crystal, space group, method, NLO coefficient d_powder [pm/V], max. d_SHG (all polarizations parallel) [pm/V], nonlinear optical Miller delta δM [pm/V]
BaMg3TiN4, Cm, r2SCAN, 15.1, 21.3, 0.130